{"formula": "CuGe", "sg": "P63/mmc", "xc": "r²SCAN", "L*": 93, "a* value": -1, "b* coordinate in CIELAB colour space": 0.00, "CIELAB chroma C*": 1}
{"formula": "Ba₃(BO₃)₂", "sg": "No. 167", "xc": "r²SCAN", "n-type DOS effective mass [m_e]": 0.51, "electron effective density of states (Nc) at room temperature [cm⁻³]": 9.2e+18, "spacing of the two lowest CBs [eV]": 0.31, "effective hole mass [m_e]": 16, "valence-band density-of-states effective mass [m_e]": 25, "effective density of states at the valence band edge at room temperature [cm⁻³]": 3e+21}
{"formula": "Ca₂YZn₆", "sg": "No. 191", "xc": "r²SCAN", "ρλ product along the least favorable axis [×10⁻¹⁶ Ω m²]": 13.0}
{"formula": "V4WCr5", "sg": "P4/mmm", "xc": "r²SCAN", "G [GPa]": 75.5, "Young's modulus [GPa]": 196, "negative ratio of transverse to axial strain": 0.30, "D_calc [g/cc]": 8.36, "bulk modulus −V(∂P/∂V) [GPa]": 162, "Ranganathan–Ostoja-Starzewski anisotropy index": 0.95}